AlN(0001), with NH2 on three in four of the top Al atoms and NH3 on the rest, carrying the product of Mo(CO)6 → Mo(CO)5* + CO, reaction Mo(CO)5* + H2 → Mo(CO)4(H2)* + CO, 1.00 nm² cell, gas at 10 Pa
functional: transition-state theory on r2SCAN+rVV10
remark: not checked against measurements; a lower path may exist; the ligand could probably leave far faster unaided; the polar slab has an unscreened field; the saddle may be that of another motion
log10 of the net turnover frequency in s⁻¹ at 150 °C, neglecting competing reactions: -9.7
log10 of the net turnover frequency in s⁻¹ at 250 °C, neglecting competing reactions: -6.5
log10 of the net turnover frequency in s⁻¹ at 350 °C, neglecting competing reactions: -4.2
log10 of the net turnover frequency in s⁻¹ at 450 °C, neglecting competing reactions: -2.6

amorphous Si₃N₄ surface with 4.3 NH₂ nm⁻² and 4.3 NH nm⁻², tetrakis(dimethylamido)titanium adsorbed on a full inhibitor layer of acetylacetone (enol) (bound by Hacac + NH2* → C5H7O2* + NH3; 3.4 per nm²), A = 1.16 nm² per cell
functional: transition-state theory on HSE06-D3(BJ)//r2SCAN+rVV10
remark: not checked against measurements; one patch of a glass that a learned potential made; the slab has a lower form; with estimated vibrations
Arrhenius desorption activation energy of the intact molecule at 250 °C: 0.64 eV
decadic logarithm of the molecular desorption rate constant in s⁻¹ at 150 °C: 11.2
decadic logarithm of the molecular desorption rate constant in s⁻¹ at 250 °C: 12.7

the reaction SiIOC(CH3)(CHC(CH3)(O))* → SiOC(CH3)(CHC(CH3)(O))* + I* on Ru/Si-terminated CsCl-type RuSi(110)
functional: harmonic transition-state theory on rev-vdW-DF2
remark: this method missed its lab check on barriers
log10 of the forward rate constant in s⁻¹ at 200 °C: 9.1
log10 of the forward rate constant in s⁻¹ at 300 °C: 9.5
log10 of the forward rate constant in s⁻¹ at 400 °C: 9.8
log10 kb (s⁻¹ per site, unit coverages) at 300 °C: 8.5

reaction Hf(N(CH3)2)(NH)* → Hf(N(CH3)2)N* + H* on Hf/N-terminated HfN(100)
functional: r2SCAN+rVV10//rev-vdW-DF2
remark: the same calculation in rev-vdW-DF2 missed its lab check; the program warned about an electronic state; the barrier may be too low, as DFT didn't follow the whole path
barrier height from the adsorbed reactant to the transition state: 1.21 eV